First-principles data

compound	symmetry	functional	remark	total magnetic moment per atom [μB per atom]
RbTl3	P63/mmc	r²SCAN	-	0.00
RbNaIrO4	Cm	r²SCAN	-	0.00
Pt2NiSi	Fmmm	r²SCAN	-	0.00
TlBr2	I41/a	GGA-PBE	-	0.00
Mn3Ni4Be2Tl	I4/mmm, no. 139	r2SCAN+rVV10	-	0.00
EuNb4O6	P4/mmm	r²SCAN	the magnetic order is undecided	0.62
CrMn	P4/mmm, no. 123	r²SCAN	-	0.09
Mn3B2	P4/mbm, no. 127	GGA-PBE	-	0.82